the reaction SiH3CH3* → SiH2CH3* + H* on Si-terminated CoSi2(111) precovered with 2.7 Me-amd per nm², 1.49 nm² cell, Me-amd: N,N'-dimethylacetamidinate by harmonic transition-state theory on rev-vdW-DF2 (remark: this method missed its lab check on clean surfaces' barriers; the layer rearranges into a lower form than its reference; the layer has a lower arrangement that the search missed; counts from the reactant's rearranged layer; the top may be too high, as its layer is in a higher form than the reactant's) -> log10 of the forward rate constant in s⁻¹ (200 °C) 1.6, log10 of the forward rate constant in s⁻¹ (300 °C) 3.2, log10 of the forward rate constant in s⁻¹ (400 °C) 4.3
the reaction Si2H6* → 2 SiH3* on Si-terminated Mo3Si(110) precovered with 3.7 N(CH3)2 per nm², 1.35 nm² cell by harmonic transition-state theory on optB88-vdW//rev-vdW-DF2 (remark: the same calculation in rev-vdW-DF2 missed its lab check on clean surfaces' barriers; the layer rearranges into a higher form than its reference, and a lower one may exist; an adsorbate has partly split; an adsorbed state may be short-lived; the search may have missed a lower arrangement of the layer) -> log10 of the forward rate constant in s⁻¹ (200 °C) 10.5, log10 of the forward rate constant in s⁻¹ (300 °C) 10.9, log10 of the forward rate constant in s⁻¹ (400 °C) 11.2